Calculated properties

Ta5Nb4Pt in P4/mmm by r2SCAN => Bader volume averaged over Ta sites 17.6 Å³, Bader volume averaged over Nb sites 16.9 Å³, Bader volume averaged over Pt sites 21.3 Å³